| Formula | Space group | Functional | E_coh (AFQMC) [eV atom⁻¹] | Fraction of the cohesive energy due to electron correlation [%] |
|---|---|---|---|---|
| calcium magnesium silicide (CaMgSi) | Pnma | AFQMC on cohesion (with the RPA's size correction) | 3.02 | 41 |
| cesium indium hydride (Cs3InH6) | R-3m | AFQMC on cohesion (with the RPA's size correction) | 2.03 | 34 |